First-principles data

AsCd in Pbca
functional: HSE06@PBE
remark: doubtful: the step to a band edge, which was taken from another method's bands, may not hold here
calculated min. direct gap: 0.782 eV

Al₅GaN₆ in P31m, neutral native nitrogen interstitial, cell size N_atoms = 36
functional: r²SCAN
net spin magnetic moment per cell: 1 Bohr magnetons
highest spin magnetic moment among all atomic sites: 0.452 Bohr magnetons

SiSn(112̄0) surface in P6₃mc, slab thickness 4.2 Å, H-passivated
functional: HSE06@PBE
VBM depth below vacuum: 5.8 eV

N₂VW in Pmm2, tin at the tungsten position, x_Sn = 12.5%
functional: r²SCAN
length of lattice vector a: 2.785 Å
b: 2.829 Å
unit cell dimension c: 4.870 Å
average distance from the dopant site to its 6 nearest neighbors: 2.270 Å
per-atom volume change ΔV/V_0: 1.671 %